Calculated properties

ZnIn2SnO6 in R-3 | DFT-r2SCAN (remark: without LO-TO splitting) | highest zone-center phonon 657 cm⁻¹
TaMoRu3Ir3 in P-6m2, #187 | DFT-r2SCAN | formation energy -0.38 eV per atom